Computed values

Crystal; Space group; Theory; Result
HfZrTiSSe5; P1; r2SCAN+D3(BJ); mean Ti–neighbor distance (6 nearest neighbors) 2.557 angstrom
TiW2MoS2Se6; Pmm2, orthorhombic; r2SCAN+D3(BJ); mean Ti–neighbor distance (6 nearest neighbors) 2.474 angstrom
Mg2Zr3TiO10; Cm, monoclinic; HSE06; "mean Ti–neighbor distance (6 nearest neighbors) 1.999 angstrom; mean Zr–neighbor distance (6 nearest neighbors) 2.093 angstrom"
Zr3TiP2Se4; Pm, monoclinic; r2SCAN+D3(BJ); "mean Ti–neighbor distance (6 nearest neighbors) 2.560 angstrom; mean Zr–neighbor distance (6 nearest neighbors) 2.650 angstrom"